Computed values

PBEsol predicts that NaMgBN2 [I-4m2] has a mean atomic volume of 14.8 A^3/atom. Stillinger-Weber (force field) predicts that ordered Cd0.75Hg0.25S0.25Te0.75 [No. 6] has a mean atomic volume of 31.4 A^3/atom. PBEsol predicts that Cd2HgSTe2 [No. 119] has a mean atomic volume of 30.9 A^3/atom. Hartree-Fock gives ZrTiPt2Si2 [P-4m2] a mean atomic volume of 18.4 A^3/atom. SevenNet-l3i5 (machine-learned potential) predicts that La2MgZnN [P4/mmm] (at 1.5 GPa) has a mean atomic volume of 22.3 A^3/atom. LDA gives MgAg2Al2 [C2/m] (at 1.5 GPa) a mean atomic volume of 16.4 A^3/atom. PET-OMAD-S (machine-learned potential) gives NaCl-type InSe a mean atomic volume of 24.5 A^3/atom. HISS gives ordered Ba0.5Sr0.5Bi5 [No. 12] (remark: doubtful: it relaxed to a cell whose proportions differ from the given one's by over 8%) a mean atomic volume of 35.1 A^3/atom. HISS predicts that LiGa3As2Te2 [No. 115] has a mean atomic volume of 25.6 A^3/atom. Stillinger-Weber (force field) gives CdHgSe2 [Cm] a mean atomic volume of 27.9 A^3/atom. LDA gives molybdenum nitride (MoN2) [No. 194] (+2.4% uniaxial deformation along [1-100]) a mean atomic volume of 9.4 A^3/atom. SevenNet-l3i5 (machine-learned potential) gives Zr6CN5 [P4/mmm] a mean atomic volume of 12.5 A^3/atom. PBEsol gives antiperovskite Ni3ZnC a mean atomic volume of 10.3 A^3/atom. EAM (force field) predicts that Fe2Pt3Ni intermetallic [No. 12] has a mean atomic volume of 12.8 A^3/atom. PBEsol gives FeP2 [Immm] a mean atomic volume of 12.4 A^3/atom. r2SCAN+rVV10 gives BSe [R-3m] (-1% biaxial strain in the (0001) plane) a mean atomic volume of 16.0 A^3/atom.